Simulation summary

| crystal | symmetry | case | method | result |
|---|---|---|---|---|
| VSSe | No. 156 | +0.8% biaxial strain in the (0001) plane | PBE+D3(BJ) | unit cell dimension a 3.248 angstrom; c-axis length 17.27 angstrom; density ρ 5.114 g/cm^3; mean NN distance 2.400 angstrom; shortest center-to-vertex distance in the S coordination polyhedron 2.334 angstrom; maximum distance from S to its first-shell neighbors 2.357 angstrom |
| LaPt | No. 63 | - | PW91 | N(E) within ~0.2 eV of EF 0.727 states/eV per atom; avg. Fermi velocity vF 5.483 10⁵ m/s |
| MgSn3O4 | No. 99 | - | r2SCAN+rVV10 | conduction-band effective mass 0.48 mₑ |
| BC2N | P2221 | +1% uniaxial strain along [001] | mBJ | calculated direct gap Eg,dir 3.388 eV |
| Co2HfSi2 | No. 139 | +2.4% uniaxial strain along [001] | PBEsol | V/N 13.1 Å³/atom |
| ordered In0.5Ga0.25Al0.25P | No. 156 | - | PBE | V/N 23.6 Å³/atom |
| HfTaSe4 | - | two-dimensional (2D) nanosheet, +2% biaxial strain in its plane | LDA | N(E) within ~0.2 eV of EF 0.406 states/eV per atom |
| Mg5ZnO6 | No. 65 | at 5 GPa | HSE06@PBE | calculated VBM–CBM gap 4.95 eV |
| ordered Ga0.75Al0.25P0.75Sb0.25 | No. 25 | - | r2SCAN | V/N 22.3 Å³/atom |
| T′-Eu2CuO4 | - | - | MACE-MPA-0 (machine-learned potential) | V/N 13.4 Å³/atom |
| Y5Si3 | P63/mcm | -1% uniaxial strain along [0001] | PBEsol | N(E) within ~0.4 eV of EF 0.687 states/eV per atom; elastic strain energy 0.900 meV atom⁻¹; uniaxial tensile stress (negative in compression) -1.191 GPa |
| PbCdSe2 | No. 166 | - | r2SCAN | calculated direct gap Eg,dir 1.139 eV |